K4Ta3BiO12 (space group Im-3m, #229), Ne_i^×, 40-atom cell, from the pure elements / r2SCAN / formation energy E_f: 3.10 eV
In2Al5P5As2 (space group R3m), neutral P interstitial, 42-atom cell, from the pure elements / PET-OMat-S (machine-learned potential) / formation energy E_f: 2.49 eV
Pb6SnS3Se4 (space group P1), neutral Pb vacancy (site 2 of 6), 28-atom cell, from the pure elements / LDA (remark: doubtful: it includes the strain energy of another functional's geometry) / formation energy E_f: 1.73 eV
ordered Cd0.75Zn0.25Se (space group Amm2, #38), V_Zn^×, 32-atom cell, from the pure elements / HSE06 (remark: doubtful: it includes the strain energy of another functional's geometry) / formation energy E_f: 4.49 eV
In2GaP3 (space group R3), neutral Ga vacancy (site 1 of 2), 24-atom cell, from the pure elements / r2SCAN / formation energy E_f: 4.77 eV
Tl2ZnSiTe4 (space group I-42m, #121), V_Te^×, 32-atom cell, from the pure elements / r2SCAN / formation energy E_f: 1.85 eV
CsNaHgTe2 (space group C2/m, #12), V_Na^×, 30-atom cell, from the pure elements / r2SCAN+D4 (remark: doubtful: it includes the strain energy of another functional's geometry) / formation energy E_f: 2.85 eV
CoPd12In3 (space group P4/mmm), neutral Pd vacancy (site 5 of 5), 32-atom cell, from the pure elements / MACE-MPA-0 (machine-learned potential) / formation energy E_f: 1.03 eV
NbRhCoGa (space group I-4m2, #119), Nb_Rh^×, 32-atom cell, from the pure elements / MACE-MPA-0 (machine-learned potential) / formation energy E_f: 1.67 eV
ScPd5In2 (space group I4/mmm, #139), Sc_In^×, 32-atom cell, from the pure elements / MACE-MPA-0 (machine-learned potential) / formation energy E_f: -1.16 eV
Ti3IrRhIn3 (space group P-6, #174), Rh_In^×, 24-atom cell, from the pure elements / LAK (remark: doubtful: it includes the strain energy of another functional's geometry) / formation energy E_f: -0.70 eV
ordered AlTa0.5Nb0.5O4 (space group Cm, #8), V_Al^× (site 1 of 2), 36-atom cell, from the pure elements / PBEsol / formation energy E_f: 13.13 eV
TaFePt14 (space group P4/mmm, #123), V_Pt^× (site 1 of 5), 32-atom cell, from the pure elements / vdW-DF2 (remark: doubtful: it includes the strain energy of another functional's geometry) / formation energy E_f: -1.08 eV
GaAl2N3 (space group I-4m2, #119), Ga_N^× (next to 2 Al and 2 Ga), 54-atom cell, from the pure elements / HSE06 (remark: doubtful: it includes the strain energy of another functional's geometry) / formation energy E_f: 9.59 eV
MnHgSe2 (space group P63/mmc), neutral Hg vacancy, 32-atom cell, from the pure elements / r2SCAN+rVV10 / formation energy E_f: 0.34 eV
NbWTi2O8 (space group Cmm2, #35), V_Ti^× (site 1 of 2), 24-atom cell, from the pure elements / PBEsol / formation energy E_f: 3.51 eV